Computed values

1. Gd1 Mn2 Si2 in I4/mmm, (100) slab, 7.7-Å-thick slab: HSE03 calculated energy band gap 0.00 eV
2. A15 W, substitutional Sc impurity (ScW) (12-fold site), substituted fraction x = 1/32: DFT-r2SCAN mean density of states in a window of roughly ±0.4 eV centred on EF 0.466 states/eV per atom
3. Ga2SnI6 in R3, sheet, 2 layers: r2SCAN+D3(BJ) electron effective mass m* 0.62 m₀
4. GeSi13C2 in Cm: HISS mean density of states in a window of roughly ±0.4 eV centred on EF 0.025 states/eV per atom
5. Cs3 I5 Rb2 in C2/m, (100) slab, 7.6-Å-thick slab: HISS electron affinity (EA) 1.74 eV
6. Pt2NiAg in R-3m: DFT-PBEsol formation enthalpy -0.02 eV per atom
7. Au1 Hf1 Pt2, film with its surfaces parallel to the (110) planes, approx. thickness 12 Å, Cu instead of the outermost Au: DFT-PBEsol mean density of states in a window of roughly ±0.2 eV centred on EF 0.368 states/eV per atom
8. Ag1 As1 Mn2 Te4 in I-42m: DFT-r2SCAN (remark: not the ground state) formation enthalpy -0.23 eV per atom